Computed values

orthorhombic Mg$_3$Pt$_3$Zn$_2$ [Immm, #71], +1.5% biaxial strain in the (001) plane; SevenNet-0 (machine-learned potential); energy relative to the unstrained structure 2.473 meV atom⁻¹; mean in-plane stress (negative in compression) 1.617 GPa
trigonal Pb$_5$CdSe$_3$Te$_3$ [P3m1, #156], -4.5% biaxial strain in the (11-20) plane, other dimensions held; DFT-r2SCAN (remark: doubtful: two programs disagree under PBEsol); energy relative to the unstrained structure 49.75 meV atom⁻¹